DFT results

RPBE + defect scattering theory predicts that HfSi (hafnium monosilicide) in Pnma (remark: not checked against measurements; this defect holds the excess only below a site fraction of about 1e-08 at 400 °C; only the initial slope, as a whole at.% may add far less; spin-orbit coupling would change it) has a residual resistivity per at.% excess Si in the dilute limit, with Hf vacancies as the compensating defect of 175 μΩ·cm.
B2GP-PLYP-D3(BJ)//ωB97X-D3(BJ) predicts that the gas-phase dissociation GeH2(PMe3) → GeH2 + PMe3 (remark: not checked against measurements) has a bond dissociation energy D_0 of 1.54 eV.
one-shot HSE06 on r²SCAN+rVV10 orbitals and geometries gives an unsupported 6-cation-layer (001) slab cleaved from ferroelectric o-ZrO2 (Pca21) (polar direction [001], H2O taken up on top and bottom (3 each per 27 Å² cell), faces identified by the polarization of the freshly cut slab) (remark: not checked against measurements; the film left that phase as it relaxed, and what it became depends on the search; some molecules are loosely bound and turn easily; sensitive to the arrangement of H; the k-mesh can miss a band edge) an ionisation potential at the positive polar surface of 6.80 eV, an ionization energy of the negative polar surface of 5.96 eV, an electron affinity χ of the positively poled surface of 1.55 eV, an E_ea (negatively polarised face) of 0.71 eV and a calculated energy gap (counting any surface states) of 5.2 eV.
r2SCAN gives a Ga atom (neighbours O at 1.87, 1.90 and 1.92 Å; nearest metal Ga at 2.81 Å; 1.77 Å from the defect) with the most spin in its sphere at an O vacancy (charge +1; the missing O was bonded to 1 Ga and 2 Zn; nearest metals Ga at 1.8 Å, Zn at 2.6 Å, Zn at 2.8 Å, In at 3.0 Å and Ga at 3.7 Å) in low-density a-InGaZnO4 model with ρ = 4.75 g·cm⁻³ (remark: a learned potential made the glass; this form is never the stable one in HSE06) a N_s↑ − N_s↓ in the atom's PAW sphere of 0.152 electrons, an α minus β p-electron population in the atom's PAW sphere of 0.117 electrons and a d spin density integrated over the atom's PAW sphere of 0.005 electrons.
r²SCAN+rVV10 predicts that a surface N atom (bonded to H and Si, and to Ga of the adsorbate; accepting an H bond from N, donating an H bond to N; level with the adsorbate-free surface's top heavy atom) beside the adsorbed product of the step N-H* + GaMe3 → N-GaMe2* + CH4 on β-Si3N4(0001) surface with 6.0 NH2 and 6.0 NH groups per nm² (surface concentration Γ = 0.67 nm⁻²) (remark: the product may have lower forms) has a d(N–H) of 1.02 angstrom, a d(N–Si) of 1.72 angstrom, a N(surface)-Ga(adsorbate) bond distance of 1.82 angstrom, a H-to-acceptor distance in the hydrogen bond received from nitrogen of 2.38 angstrom and a H···acceptor distance of the hydrogen bond donated to N of 1.97 angstrom.
r²SCAN on r²SCAN+rVV10 geometries predicts that a C atom (in C3H9Si; bonded to 3 H and Si, and to Ru of the surface; one of 2 alike) of reacted SiHMe3 (split into C3H9Si (on Ru) and H (on Ru)) on bare Ru(0001) (coverage 0.99 per nm²) (remark: other products may be lower) has an initial-state Bader charge of C (no core hole) of -0.76 e, an atoms-in-molecules (AIM) charge on C with the core vacancy present and its charge counted of -1.38 e and a ΔN_Bader of the adsorbate (core-hole state minus ground state, overestimates charge transfer) of 0.59.
RPBE//rev-vdW-DF2 predicts that SiH2Cl2* dissociation into SiHCl2* and H* on Si-terminated C54 TiSi2(111) with 8.8 Si adatoms per nm² (lateral cell area: 1.36 nm²) (remark: not checked against measurements) has an energy of reaction with all species adsorbed separately of -0.47 eV.
r²SCAN+rVV10//rev-vdW-DF2 gives the reaction MoO2Cl2* + H* → MoO2Cl* + HCl* on Mo(110) precovered with 5.3 H per nm² (1.12 nm² cell) (remark: the same calculation in rev-vdW-DF2 missed its lab check on clean surfaces' barriers; only an estimate, as no saddle converged; the clean surface's value is doubtful) a difference in gas-referenced transition-state energy between the covered and clean surfaces (covered − clean) of 0.40 eV.
HSE06 ΔSCF on r²SCAN+rVV10 geometries gives a C atom (in C6H18HfN3O3; bonded to 3 H and N; one of 5 alike) of the adsorbed product of the step O-Hf(NMe2)3* + O3 → O-Hf(NMe2)2(NMeCH2-OOOH)* (earlier: Hf(NMe2)4 binds at O-H and loses NMe2 as HNMe2) on (-111)-oriented monoclinic HfO2 after surface hydroxylation (2.3 × 10¹⁴ terminal and 2.3 × 10¹⁴ bridging OH groups/cm²) (surface concentration Γ = 0.76 nm⁻²) (remark: not checked against measurements; the product may have lower forms) a C 1s binding energy shift relative to C bonded to 3 H and one N in gas-phase TDMAH of -0.73 eV.
transition-state theory on optB88-vdW//r²SCAN+rVV10 predicts that the reaction [C5H7O2]* + Mo(PhEt)2 → [C5H7O2]Mo(PhEt)* + PhEt (Mo(PhEt)2 = bis(ethylbenzene)molybdenum) at a full inhibitor layer of acetylacetone (enol) (bound by Hacac + OH* → C5H7O2* + H2O; 3.6 per nm²) on amorphous Al2O3 film surface with an areal OH density of 7.2/nm² (1.11 nm² slab cell, gas phase at 10 Pa) (remark: not checked against measurements; from a constrained structure, not a true saddle; one patch of a glass that a learned potential made; the slab has a lower form; the top may be a constrained point on the way into the layer; the true top may be higher; with estimated vibrations) has a lg of the reactive collision probability at the surface at 250 °C of -19.0.
transition-state theory on optB88-vdW//r²SCAN+rVV10 predicts that the reaction O-H* + Ti(NMe2)4 → O-Ti(NMe2)3* + HNMe2 (Ti(NMe2)4 = tetrakis(dimethylamido)titanium) at a full inhibitor layer of butanethiol (bound by BuSH + OH* → C4H9S* + H2O; 2.7 per nm²) on amorphous TiO2 film surface with an areal OH density of 4.1/nm² (1.46 nm² slab cell, gas phase at 10 Pa) (remark: not checked against measurements; a lower path may exist; a surface atom is drawn up, over an unknown barrier; from a constrained structure, not a true saddle; one patch of a glass that a learned potential made; the separated products may be too high; the top may be a constrained point on the way into the layer; with estimated vibrations) has a log₁₀ of the net reaction rate per surface site (s⁻¹) at 150 °C, side reactions ignored of -0.7, a log₁₀ of the net reaction rate per surface site (s⁻¹) at 250 °C, side reactions ignored of -2.0 and a log₁₀ of the net reaction rate per surface site (s⁻¹) at 350 °C, side reactions ignored of -2.8.
r²SCAN-D4/SMD//B3LYP-D4 gives the aqueous cleavage of the Sn-O bond of Sn(CH3)(OH)2-OSn(OH)2CH3 (a cluster model of a tin-oxo resist) by Cl⁻ (3 further explicit waters, etchant at 1 mol/L, a path on which the metal first binds the new group) (remark: this method missed its lab check; the metal has fewer neighbors than in many solids, so may react far more easily than its film; the metal may hold too few waters; ωB97M-V's barriers on metals are below measured ones; forms with a further bridge, which can be much lower, were left out) a maximum Gibbs energy rise from the reactants or any minimum to a later transition state at 25 °C of 33.0 kJ/mol and a log10 of the Eyring rate constant per bond (s⁻¹) at 25 °C and 1 M etchant of 7.0.
r²SCAN+rVV10 predicts that the reaction O-H* + HfCl4 → O-HfCl3* + HCl at a full inhibitor layer of butyl(dimethylamino)dimethylsilane (bound by SiMe2(nBu)(NMe2) + H* → SiC6H15* + C2H7N; 2.1 per nm²) on amorphous SiO2 film surface with an areal OH density of 4.1/nm² (slab cell with a surface area of 1.45 nm²) (remark: not checked against measurements; an unconfirmed saddle; one patch of a glass that a learned potential made; the slab has a lower form) has an apparent barrier (transition state vs. separated reactants) of 0.06 eV, a reaction barrier from the adsorbed state of 0.86 eV and a change in transition-state energy due to the inhibitor (inhibited − uninhibited, most favorable site on each) of 0.79 eV.
r²SCAN-D4//ωB97X-D3(BJ) gives the gas-phase abstraction Zn(C2H5)2 + CH3 → Zn(CH3CH)(C2H5) + CH4 a H(products) − H(reactants) at 298 K of -43.6 kJ/mol.
r2SCAN gives InP (indium(III) phosphide) in F-43m (under uniaxial strain perpendicular to (111), in-plane lattice parameters fixed) a stored elastic energy at 1.2% elongation of 1.5 meV/atom, a stored elastic energy at 3% elongation of 9.1 meV/atom, a stored elastic energy at 6% elongation of 34.9 meV/atom, a stored elastic energy at 9% elongation of 74.6 meV/atom, a stored elastic energy at 12% elongation of 124.9 meV/atom and a stored elastic energy at 15% elongation of 181.5 meV/atom.
PBEsol gives Co at the Cu(111)/TaN(0001) coincidence interface with Ta-terminated WC-type TaN (1 solute per 0.66 nm², 4:3 surface unit cell match, twist angle 30°, TaN strain -0.6% and -0.6%) (remark: not checked against measurements; an idealized interface, with no sites tried inside the TaN) a ΔE_seg for the most stable segregation site, bulk Cu substitutional reference (negative = attractive) of -0.56 eV.
r²SCAN+rVV10 predicts that a surface Co atom (bonded to 9 Co, and to Si of the adsorbate; level with the adsorbate-free surface's top heavy atom; one of 3 alike) beside reacted SiMe3Cl (split into C2H6Si (on Co), CH3 (on Co) and Cl (on Co)) on pristine cobalt (0001) substrate (surface concentration Γ = 1.19 nm⁻²) (remark: other products may be lower) has a Co-Co bond length (min) of 2.40 angstrom, a maximum Co–Co bond length of 2.50 angstrom and a Co(surface)-Si(adsorbate) bond distance of 2.26 angstrom.
PBEsol gives wurtzite GaN with Zn on 12.5% of the cation sites and Sn on 12.5% of the cation sites (stress-free, one quasi-random Ga36Zn6Sn6N48 cell) (remark: not checked against measurements; the gap is narrow, which makes responses unsure) a longitudinal sound velocity v_33^D of 7.38 km/s.
PBEsol ΔSCF on r²SCAN+rVV10 geometries predicts that a surface Si atom (bonded to 2 Co, and to 2 Cl and Ta of the adsorbate; 0.9 Å above the adsorbate-free surface's top heavy atom) beside reacted TaCl5 (split into Cl3Ta (on Co and Si), Cl (on Si) and Cl (on Co and Si)) on bare CoSi2(111), ending in a Si-Co-Si trilayer (coverage 0.91 per nm²) (remark: its lab check passed, but had no case like this; other products may be lower) has a BE(Si 2p3/2) relative to the Fermi edge with single-line experimental calibration of 100.30 eV and a Si 2p3/2 BE shift from the substrate signal of 0.72 eV.
optB88-vdW//rev-vdW-DF2 gives BH3* on Rh(211) (remark: the same calculation in rev-vdW-DF2 missed its lab check on binding energies) an adsorption Gibbs free energy ΔG_ads(T, p) at T = 200 °C and p = 10 Pa, harmonic approximation of -1.36 eV, an adsorption Gibbs free energy ΔG_ads(T, p) at T = 300 °C and p = 10 Pa, harmonic approximation of -1.11 eV and an adsorption Gibbs free energy ΔG_ads(T, p) at T = 400 °C and p = 10 Pa, harmonic approximation of -0.87 eV.
optB86b-vdW on r²SCAN geometries gives Au in solid solution in Ta2N (tantalum heminitride) in P-31m (Δμ_i ≤ 0 and vacancy E_f ≥ 0 as the only bounds on the rich limits, no limits from other compounds) (remark: not checked against measurements) an equilibrium activation energy for diffusion by the interstitial mechanism, relative to its most stable site (Ta-rich limit) of 5.15 eV and an equilibrium activation energy for diffusion by the interstitial mechanism, relative to its most stable site (N-rich limit) of 6.70 eV.
r2SCAN predicts that TaN (tantalum mononitride) in P-6m2 (structure type WC, [0001] tensile test at a constant 8 GPa confining pressure, otherwise relaxed, stress and strain zeroed after hydrostatic loading) has a tensile Cauchy stress σ at a strain of 15% of 93.4 GPa.
HSE06 on r²SCAN geometries gives Cd-site Fe at the (111) ISF in CdTe (cadmium(II) telluride) in F-43m (net charge +1 e) (remark: not checked against measurements) a dopant segregation energy at the site closest to the fault plane, taken from the side of the polar fault with the lower dopant energy, negative values meaning segregation is favored of 0.005 eV and a dopant segregation energy at the most favorable site near the fault, taken from the side of the polar fault with the lower dopant energy, negative values meaning segregation is favored of 0.002 eV.
HSE06 gives N_O in a-In2O3 (avg. over sites) (remark: a learned potential made the glass; not checked against measurements, and a related check on crystals missed; a single hole may be bound too weakly) a transition level ε(0/+1) measured down from the CBM of 0.16 eV, a transition level ε(−1/0) measured down from the CBM of 0.34 eV, a transition level ε(0/+1) measured from the VBM of 1.85 eV and a transition level ε(−1/0) measured from the VBM of 1.67 eV.
PBE0-D3(BJ)//ωB97X-D3(BJ) predicts that the gas-phase dissociation SiBr(NMe2)2 → Si(NMe2)2 + Br (remark: not checked against measurements) has a bond dissociation energy D_0 of 2.41 eV.
PBEsol gives W(110) surface alloy with 25 at.% Ni in the outermost layer (remark: the added element's arrangement is assumed) a work function φ of 4.7 eV.
PW6B95-D3(BJ)//ωB97X-D3(BJ) gives the gas-phase oxidative addition Ni(CO)3 + CH4 → NiH(CH3)(CO)3 (remark: the same calculation in ωB97M-V missed its lab check on activation energies; a far lower saddle may exist) a 298 K activation enthalpy for the singlet channel measured from the separated-reactant asymptote of 226.7 kJ/mol.
r²SCAN-D4//ωB97X-D3(BJ) predicts that the gas-phase ion-pair formation e⁻ + Sb(vinyl) → Sb⁻ + C2H3⁺ + e⁻ (remark: not checked against measurements) has a thermochemical threshold E_th(0 K) of 10.08 eV.
PBEsol on r²SCAN+rVV10 geometries gives a superlattice of alternating rutile TiO2 and GeO2 layers in the (001) orientation (period: 5 + 1 cation planes, stress: 0, space group: C2/m, axes: ideal rutile, a ≤ b) (remark: not checked against measurements) an average Born effective charge of Ti along the a axis of 6.02 e, a site-averaged b-axis Born effective charge of titanium of 6.02 e, a ⟨Z*_cc⟩ of Ti of 7.24 e, an average Born effective charge of Ge along the a axis of 4.79 e, a site-averaged b-axis Born effective charge of germanium of 4.79 e and a ⟨Z*_cc⟩ of Ge of 5.56 e.
ωB97M-V/SMD//B3LYP-D4 with no outer waters and a literature proton hydration energy predicts that the aqueous equilibrium [Ga(C3H4N2)(H2O)5]³⁺ ⇌ [Ga(C3H4N2)(OH)(H2O)4]²⁺ + H⁺ (ligand, in any protonation state: imidazole) (remark: this method missed its lab check; the method's mean absolute error on like measurements is 4.1 log units) has a pK_a at 25 °C of -3.9 and a standard Gibbs energy of reaction (Δ_rG°) at 25 °C of -22.3 kJ/mol.
HSE06 on r²SCAN geometries predicts that a Ga atom (bonded to 4 O; to 5 O without the defect; 2.11 Å from the defect) at an O vacancy (charge +2; the missing O was bonded to 2 In, 1 Ga and 1 Zn; nearest metals Ga at 2.1 Å, In at 2.4 Å, In at 2.5 Å, Zn at 2.7 Å and In at 3.0 Å) in amorphous mixed oxide of indium, gallium and zinc in the atomic proportions 4:2:3 (remark: such values missed their lab check; a learned potential made the glass) has a ⁷¹Ga NMR quadrupolar coupling parameter C_Q of 18.9 MHz.
r2SCAN predicts that an In atom (bonded to 6 O; 3.81 Å from the defect) at interstitial H (charge -1; as H on metal; nearest metals Zn at 1.7 Å, Zn at 1.8 Å, In at 2.8 Å, Zn at 2.9 Å and Zn at 3.1 Å) in amorphous In-Zn mixed oxide with a molar In-to-Zn ratio of 1:1 (remark: not checked against measurements; a learned potential made the glass; usually not the lowest form at this charge; without the cell's charged background, about 0.2 eV higher per unit of positive charge; with the core hole its sign may differ) has a ΔE_B(In 1s, initial state) with respect to the pristine-film In average of -0.37 eV and an In 1s binding energy shift without final-state effects, relative to the same atom in the absence of the defect of -0.05 eV.